| Crystal | Symmetry | Theory | ΔE_f [eV/atom] | measured |
|---|---|---|---|---|
| Li₃NiMnO₅ | No. 13 | r²SCAN+U | -1.91 | - |
| BiGa₄AsTe₄ | No. 156 | r²SCAN+D4 | -0.32 | - |
| Sc₃IF₈ | No. 107 | r2SCAN | -3.88 | - |
| tin(II) telluride | No. 62 | vdW-DF3-opt2 | -0.28 | SnTe (NaCl structure (B1), Fm-3m): formation enthalpy -61.2 kJ/mol (298 K) |
| NaCaSbO₄ | No. 26 | r2SCAN | -2.24 | - |
| Ag₂TaVO₆ | No. 26 | r2SCAN | -2.00 | - |
| Y₂UO₆ | No. 71 | r²SCAN+D4 | -3.79 | - |
| BaIr2B2 | I4/mmm | PBE | -0.51 | - |